Calculated properties

crystal	space group	system	functional	remark	segregation energy per S atom from the bulk to the relaxed fracture surface (negative for an embrittler) [eV]	relative shift of the relaxed separation work from the pure-crystal value [%]	ideal work of separation to form two relaxed surfaces [J/m^2]
tantalum nitride	P-6m2, hexagonal	decohesion at a (10-10) layer of sulfur atoms substituting for nitrogen, WC structure type, 2.95 S/nm² = 1 per 4 primitive 2D cells, no net cell charge, interplanar spacing at the cut 1.70 Å, terminations N and Ta on the two faces	RPBE on rescaled r2SCAN geometries	not checked against measurements; may be of another magnetic state; the clean faces are a reconstruction, which may need heat to form	-3.29	-52.4	1.388